Computed values

r2SCAN+rVV10 predicts that the reaction O-H* + Ti(OiPr)4 → O-Ti(OiPr)3* + iPrOH (first ligand exchange) on hydroxylated α-Al2O3(0001) surface (15.3 bridging OH nm⁻²) (1.37 nm² supercell) has a Bader charge of the reacting H atom at the transition state of 0.63 e and a Bader charge of the reacting Ti atom at the transition state of 2.31 e.

r2SCAN+rVV10 gives the reaction N-H* + Ti(NMe2)4 → N-Ti(NMe2)3* + HNMe2 (Ti(NMe2)4 = tetrakis(dimethylamido)titanium) at a full inhibitor layer of acetic acid (bound by AcOH + NH2* → C2H3O2* + NH3; 4.3 per nm²) on amorphous Si3N4 with 4.3 NH2 and 4.3 NH per 100 Å² of surface (surface cell area 1.16 nm²) (remark: one patch of a glass that a learned potential made; the slab has a lower form) a Bader charge of the reacting H atom at the transition state of 0.50 e and a Bader charge of the reacting Ti atom at the transition state of 2.11 e.